Computed values

According to MACE-MPA-0 (machine-learned potential), TaTi3C2 in P-3m1 has a shear modulus (VRH average) of 61.15 GPa, a Young's modulus (Voigt–Reuss–Hill average) of 163.3 GPa, a c11 of 339.7 GPa, a c12 of 93.29 GPa, a c13 of 83.01 GPa and a c33 of 296.1 GPa.
According to PET-OMat-S (machine-learned potential), Cr2Zn in I4/mmm (remark: not the ground state; doubtful: the cell is unstable against strain in DFT) has a shear modulus (VRH average) of 40.35 GPa, a Young's modulus (Voigt–Reuss–Hill average) of 53.51 GPa, a c11 of 71.55 GPa, a c12 of -63.06 GPa, a c13 of 2.07 GPa and a c33 of 128.7 GPa.
At the EAM (force field) level, WMo2Al in Ama2 shows a shear modulus (VRH average) of 108.2 GPa, a Young's modulus (Voigt–Reuss–Hill average) of 283.4 GPa, a ν (Hill average) of 0.310, a polycrystalline longitudinal elastic wave velocity v_l of 6.224 km/s, a transverse elastic wave velocity in the polycrystal of 3.268 km/s and a Θ_D (elastic) of 427.4 K.
At the PET-OMat-S+D3(BJ) (machine-learned potential) level, Ga₂Al₃Bi₅ intermetallic in I4̄m2 shows a shear modulus (VRH average) of 20.57 GPa, a Young's modulus (Voigt–Reuss–Hill average) of 52.96 GPa, a c11 of 74.00 GPa, a c12 of 18.35 GPa, a c13 of 32.62 GPa and a c33 of 58.73 GPa.
At the MACE-MPA-0+D3(BJ) (machine-learned potential) level, BiSbTe₂I₂ in Pm shows a shear modulus (VRH average) of 13.76 GPa, a Young's modulus (Voigt–Reuss–Hill average) of 35.46 GPa and a ν (Hill average) of 0.288.
According to MACE-MPA-0 (machine-learned potential), Hf₄Pt₄Zn₃Hg intermetallic in P1̄ has a shear modulus (VRH average) of 57.21 GPa, a Young's modulus (Voigt–Reuss–Hill average) of 154.1 GPa, a max. Γ phonon freq. (computed cell) of 212.3 cm^-1, a ν (Hill average) of 0.346, a polycrystalline longitudinal elastic wave velocity v_l of 4.056 km/s and a transverse elastic wave velocity in the polycrystal of 1.967 km/s.
According to PET-OMat-S (machine-learned potential), sodium lithium antimonide (Na₂LiSb) in P6₃/mmc has a shear modulus (VRH average) of 16.44 GPa, a Young's modulus (Voigt–Reuss–Hill average) of 39.38 GPa, a c11 of 49.29 GPa, a c12 of 10.34 GPa, a c13 of 8.28 GPa and a c33 of 43.61 GPa.
At the PET-OMAD-S (machine-learned potential) level, barium magnesium silver germanide (BaMgAgGe₂) in I4̄m2 shows a shear modulus (VRH average) of 35.83 GPa, a Young's modulus (Voigt–Reuss–Hill average) of 88.04 GPa, a c11 of 99.45 GPa, a c12 of 23.67 GPa, a c13 of 37.32 GPa and a c33 of 91.09 GPa.
At the GGA-PBEsol level, titanium osmium telluride (TiOsTe) in F4̄3m shows a shear modulus (VRH average) of 63.91 GPa, a Young's modulus (Voigt–Reuss–Hill average) of 171.0 GPa, a c11 of 258.3 GPa, a c12 of 133.8 GPa and a c44 of 65.03 GPa.
At the PET-OMat-S (machine-learned potential) level, Sn₃Ge₃S₂Te₄ in Cm shows a shear modulus (VRH average) of 16.12 GPa, a Young's modulus (Voigt–Reuss–Hill average) of 40.68 GPa, a ν (Hill average) of 0.262, a polycrystalline longitudinal elastic wave velocity v_l of 2.998 km/s, a transverse elastic wave velocity in the polycrystal of 1.703 km/s and a Θ_D (elastic) of 184.3 K.
According to PET-MAD-S 1.6+D3(BJ) (machine-learned potential), Na3Sc2AlSb3H3 in R3 (remark: doubtful: the cell is unstable against strain in DFT) has a shear modulus (VRH average) of 10.96 GPa, a Young's modulus (Voigt–Reuss–Hill average) of 30.14 GPa, a c11 of 68.32 GPa, a c12 of 59.14 GPa, a c13 of 15.83 GPa and a c33 of 58.46 GPa.
According to EAM (force field), TiAg2 in P4/nmm has a shear modulus (VRH average) of 29.40 GPa, a Young's modulus (Voigt–Reuss–Hill average) of 80.14 GPa, a c11 of 149.2 GPa, a c12 of 53.95 GPa, a c13 of 88.28 GPa and a c33 of 118.6 GPa.
According to PET-OMat-S (machine-learned potential), OsPdSb in F-43m has a shear modulus (VRH average) of 43.33 GPa, a Young's modulus (Voigt–Reuss–Hill average) of 119.8 GPa, a c11 of 229.9 GPa, a c12 of 139.9 GPa, a c44 of 42.27 GPa and a ν (Hill average) of 0.383.
According to SevenNet-0 (machine-learned potential), Rb₂CdF₂I₂ in I4/mmm has a shear modulus (VRH average) of 7.43 GPa, a Young's modulus (Voigt–Reuss–Hill average) of 18.88 GPa, a c11 of 33.56 GPa, a c12 of 21.58 GPa, a c13 of 5.06 GPa and a c33 of 13.78 GPa.
At the PET-MAD-S 1.6 (machine-learned potential) level, ZrTiGe₂Sb₂ in P4mm shows a shear modulus (VRH average) of 71.29 GPa, a Young's modulus (Voigt–Reuss–Hill average) of 168.7 GPa, a c11 of 147.7 GPa, a c12 of 61.85 GPa, a c13 of 47.29 GPa and a c33 of 194.0 GPa.
At the MACE-MPA-0+D3(BJ) (machine-learned potential) level, KLiMgSe2 in I-4m2 shows a shear modulus (VRH average) of 13.38 GPa, a Young's modulus (Voigt–Reuss–Hill average) of 34.87 GPa, a c11 of 62.44 GPa, a c12 of 8.62 GPa, a c13 of 15.30 GPa and a c33 of 62.52 GPa.
According to PET-OMAD-S (machine-learned potential), scandium sulfide (Sc₃S) in Cmcm has a shear modulus (VRH average) of 44.41 GPa, a Young's modulus (Voigt–Reuss–Hill average) of 111.1 GPa, a ν (Hill average) of 0.251, a polycrystalline longitudinal elastic wave velocity v_l of 6.072 km/s, a transverse elastic wave velocity in the polycrystal of 3.500 km/s and a Θ_D (elastic) of 432.7 K.
According to PET-OMAD-S (machine-learned potential), indium gallium antimonide (In₄GaSb₅) in Imm2 has a shear modulus (VRH average) of 20.41 GPa, a Young's modulus (Voigt–Reuss–Hill average) of 52.55 GPa, a ν (Hill average) of 0.288, a H_V (empirical estimate) of 3.081 GPa, a polycrystalline longitudinal elastic wave velocity v_l of 3.475 km/s and a transverse elastic wave velocity in the polycrystal of 1.897 km/s.
At the SevenNet-l3i5 (machine-learned potential) level, Li₂SiSeS₂ in Cc shows a shear modulus (VRH average) of 13.35 GPa, a Young's modulus (Voigt–Reuss–Hill average) of 34.50 GPa, a max. Γ phonon freq. (computed cell) of 553.9 cm^-1, a Li₂SiSe₃–Li₂SiS₃ mixing energy (Cc endmembers as reference) of -6.553 meV per atom, a ν (Hill average) of 0.292 and a polycrystalline longitudinal elastic wave velocity v_l of 4.357 km/s.
At the GGA-PBEsol level, cesium magnesium silver selenide (CsMgAgSe₂) in Cmme shows a shear modulus (VRH average) of 9.76 GPa, a Young's modulus (Voigt–Reuss–Hill average) of 25.28 GPa, a max. Γ phonon freq. (computed cell) of 336.2 cm^-1, a ν (Hill average) of 0.295, a polycrystalline longitudinal elastic wave velocity v_l of 2.636 km/s and a transverse elastic wave velocity in the polycrystal of 1.422 km/s.
According to DFT-LDA, cubic perovskite BaSiO3 in Pm-3m has a shear modulus (VRH average) of 146.7 GPa, a Young's modulus (Voigt–Reuss–Hill average) of 358.8 GPa, a c11 of 316.4 GPa, a c12 of 165.6 GPa and a c44 of 228.6 GPa.
At the PET-OMAD-S (machine-learned potential) level, NaAlSTe in I2₁2₁2₁ shows a shear modulus (VRH average) of 12.72 GPa, a Young's modulus (Voigt–Reuss–Hill average) of 32.80 GPa, a max. Γ phonon freq. (computed cell) of 427.0 cm^-1, a ν (Hill average) of 0.290, a polycrystalline longitudinal elastic wave velocity v_l of 3.641 km/s and a transverse elastic wave velocity in the polycrystal of 1.981 km/s.
According to PBEsol+D3, silver tin antimonide (AgSnSb) in F4̄3m has a shear modulus (VRH average) of 14.51 GPa, a Young's modulus (Voigt–Reuss–Hill average) of 40.84 GPa, a c11 of 106.2 GPa, a c12 of 56.92 GPa, a c44 of 10.02 GPa and a ν (Hill average) of 0.407.
At the r²SCAN level, InAlS2 in C2/c shows a shear modulus (VRH average) of 10.04 GPa, a Young's modulus (Voigt–Reuss–Hill average) of 26.18 GPa, a ν (Hill average) of 0.303, a polycrystalline longitudinal elastic wave velocity v_l of 3.209 km/s and a transverse elastic wave velocity in the polycrystal of 1.706 km/s.